Zr₃C₂ (space group #164), (112̄0) plane strained biaxially by +0.75% | GGA-PBEsol | lowest optical phonon at the zone centre (negative if imaginary) 122.0 cm⁻¹
ZnYP (space group #187) | GGA-PBEsol | lowest optical phonon at the zone centre (negative if imaginary) 68.57 cm⁻¹
Sn₃Ba₂O₈ (space group #12), (001) plane strained biaxially by +1.5% | HSE | lowest optical phonon at the zone centre (negative if imaginary) 96.71 cm⁻¹
YVO4 (space group I41/amd), +1.5% shear strain between [001] and [100] | HSE | lowest optical phonon at the zone centre (negative if imaginary) 105.0 cm⁻¹
LaAl2SiSn (space group P3m1) | GGA-PBEsol | lowest optical phonon at the zone centre (negative if imaginary) 87.02 cm⁻¹ | resistivity from phonons at 300 K (in the basal plane) 23.52 μΩ cm | resistivity from phonons at 300 K (along c) 153.6 μΩ cm | electron-phonon coupling constant λ 0.455 | electrons' mean free path at 300 K 6.207 nm
HfSn2S6 (space group R-3), at 1.5 GPa | PET-OMAD-S+D3(BJ) (machine-learned potential) | lowest optical phonon at the zone centre (negative if imaginary) 54.81 cm⁻¹
copper trifluoride (space group #182), (101̄0) plane strained biaxially by -1% | BLYP+D3(BJ) | lowest optical phonon at the zone centre (negative if imaginary) 155.0 cm⁻¹
gadolinium orthovanadate (space group #141) | r²SCAN | lowest optical phonon at the zone centre (negative if imaginary) 88.37 cm⁻¹